DFT results

Crystal  Symmetry  Method  Result
Ca3S5Sc2  P6_3/mmc  r2SCAN meta-GGA  width of the hyperbolic range of photon energy 0.00 eV; chroma C* 4; lightness L* 38; redness a* 4; yellowness b* -2; least plasma energy over polarisations 1.65 eV
Co3GeSi5  P-3m1  r2SCAN meta-GGA  width of the hyperbolic range of photon energy 0.00 eV; chroma C* 11; lightness L* 61; redness a* 5; yellowness b* -10; least plasma energy over polarisations 5.25 eV
TaSe3  P21/m  r2SCAN meta-GGA  width of the hyperbolic range of photon energy 0.00 eV; chroma C* 5; lightness L* 68; redness a* 3; yellowness b* 4; least plasma energy over polarisations 0.74 eV
LiMg2Cu3  P63/mmc  r2SCAN meta-GGA  width of the hyperbolic range of photon energy 0.00 eV; chroma C* 10; lightness L* 92; redness a* -1; yellowness b* 10; least plasma energy over polarisations 4.13 eV
MoN6Si2Ti2  P6_3/mmc  r2SCAN meta-GGA  width of the hyperbolic range of photon energy 0.11 eV; chroma C* 19; lightness L* 51; redness a* 12; yellowness b* -15; least plasma energy over polarisations 0.15 eV
H7N8W4  R3m  r2SCAN meta-GGA  width of the hyperbolic range of photon energy 0.34 eV; chroma C* 8; lightness L* 62; redness a* -8; yellowness b* 2; least plasma energy over polarisations 0.17 eV
Ca2P5Th4  P-3m1  r2SCAN meta-GGA  width of the hyperbolic range of photon energy 0.00 eV; chroma C* 7; lightness L* 55; redness a* -1; yellowness b* -7; least plasma energy over polarisations 1.37 eV
Na3Se7Zr4  R3  r2SCAN meta-GGA  width of the hyperbolic range of photon energy 0.00 eV; chroma C* 19; lightness L* 46; redness a* 18; yellowness b* -7; least plasma energy over polarisations 2.46 eV
Ga5N4  P3m1  r2SCAN meta-GGA  width of the hyperbolic range of photon energy 0.57 eV; chroma C* 1; lightness L* 56; redness a* 1; yellowness b* 0.0; least plasma energy over polarisations 1.05 eV
MgZn2-type CaCd2  -  r2SCAN meta-GGA  width of the hyperbolic range of photon energy 0.00 eV; chroma C* 6; lightness L* 88; redness a* -5; yellowness b* 4; least plasma energy over polarisations 4.20 eV
CaTb3Sc4Te8  R-3m  r2SCAN meta-GGA  width of the hyperbolic range of photon energy 0.00 eV; chroma C* 33; lightness L* 43; redness a* 31; yellowness b* -13; least plasma energy over polarisations 4.09 eV
HfTe  P-6m2  r2SCAN+rVV10  width of the hyperbolic range of photon energy 0.00 eV; chroma C* 3; lightness L* 72; redness a* 2; yellowness b* -2; share of sunlight that a flat surface absorbs 52 %
Ga3GeNi2  Pnma  r2SCAN meta-GGA  width of the hyperbolic range of photon energy 0.00 eV; chroma C* 12; lightness L* 73; redness a* 6; yellowness b* -10; least plasma energy over polarisations 6.60 eV
CaNiIn2  Cmcm  r2SCAN meta-GGA  width of the hyperbolic range of photon energy 0.00 eV; chroma C* 3; lightness L* 77; redness a* -1; yellowness b* -3; least plasma energy over polarisations 3.68 eV
AlCaSi  Pnma  r2SCAN meta-GGA  width of the hyperbolic range of photon energy 0.00 eV; chroma C* 5; lightness L* 75; redness a* 5; yellowness b* -2; least plasma energy over polarisations 2.98 eV
Ga3Ge4Rh3  Im-3m  r2SCAN meta-GGA  width of the hyperbolic range of photon energy 0.00 eV; chroma C* 5; lightness L* 71; redness a* 3; yellowness b* -4; least plasma energy over polarisations 3.45 eV
Ca8Mg2NiPt  P422  r2SCAN meta-GGA  width of the hyperbolic range of photon energy 0.00 eV; chroma C* 8; lightness L* 86; redness a* 1; yellowness b* 8; least plasma energy over polarisations 3.67 eV
BHf5N4  I4/m  r2SCAN meta-GGA  width of the hyperbolic range of photon energy 0.00 eV; chroma C* 28; lightness L* 70; redness a* 17; yellowness b* 21; least plasma energy over polarisations 5.74 eV
InPr4Te3  Pm-3m  r2SCAN+rVV10  width of the hyperbolic range of photon energy 0.00 eV; chroma C* 5; lightness L* 64; redness a* -2; yellowness b* 4; least plasma energy over polarisations 3.06 eV
Na4RuSi  P4/nmm  r2SCAN meta-GGA  width of the hyperbolic range of photon energy 0.00 eV; chroma C* 15; lightness L* 78; redness a* 8; yellowness b* 12; least plasma energy over polarisations 2.53 eV
Mg3Zr9C2N10  Cmmm  r2SCAN meta-GGA  width of the hyperbolic range of photon energy 0.00 eV; chroma C* 30; lightness L* 42; redness a* 28; yellowness b* -11; least plasma energy over polarisations 4.43 eV
InSb7Sn4  P-3m1  r2SCAN+rVV10  width of the hyperbolic range of photon energy 0.00 eV; chroma C* 0.0; lightness L* 94; redness a* 0.00; yellowness b* 0.0; least plasma energy over polarisations 4.63 eV
Hf2S4Zn  P-3m1  r2SCAN meta-GGA  width of the hyperbolic range of photon energy 0.19 eV; chroma C* 20; lightness L* 43; redness a* 11; yellowness b* -17; least plasma energy over polarisations 1.95 eV
CaNd3Sc4Te8  R3m  r2SCAN meta-GGA  width of the hyperbolic range of photon energy 0.00 eV; chroma C* 12; lightness L* 53; redness a* 10; yellowness b* -6; least plasma energy over polarisations 1.08 eV
Bi3PbTe2  P-3m1  r2SCAN+rVV10  width of the hyperbolic range of photon energy 0.03 eV; chroma C* 0.0; lightness L* 95; redness a* 0.00; yellowness b* 0.0; least plasma energy over polarisations 4.72 eV
LaNiTe4Y3  R3m  r2SCAN meta-GGA  width of the hyperbolic range of photon energy 0.00 eV; chroma C* 6; lightness L* 61; redness a* -6; yellowness b* -1; least plasma energy over polarisations 4.79 eV
CuPb2  P4_2/mnm  r2SCAN meta-GGA  width of the hyperbolic range of photon energy 0.00 eV; chroma C* 3; lightness L* 90; redness a* -2; yellowness b* 3; least plasma energy over polarisations 6.58 eV
Mg2Na2Zn15  R-3m  r2SCAN meta-GGA  width of the hyperbolic range of photon energy 0.00 eV; chroma C* 1; lightness L* 90; redness a* 1; yellowness b* 0.0; least plasma energy over polarisations 5.44 eV
Cu2Mg  Fd-3m  r2SCAN meta-GGA  width of the hyperbolic range of photon energy 0.00 eV; chroma C* 10; lightness L* 90; redness a* -2; yellowness b* 10; least plasma energy over polarisations 7.70 eV
In8Mg3Pt4  Pm-3m  r2SCAN+rVV10  width of the hyperbolic range of photon energy 0.00 eV; chroma C* 2; lightness L* 81; redness a* 1; yellowness b* -1; least plasma energy over polarisations 5.45 eV
Li3NiS8  R-3  r2SCAN meta-GGA  width of the hyperbolic range of photon energy 0.00 eV; chroma C* 22; lightness L* 55; redness a* 13; yellowness b* 17; least plasma energy over polarisations 2.71 eV
BeC2Li3  Cm  r2SCAN meta-GGA  width of the hyperbolic range of photon energy 0.26 eV; chroma C* 9; lightness L* 56; redness a* 1; yellowness b* 9; least plasma energy over polarisations 2.47 eV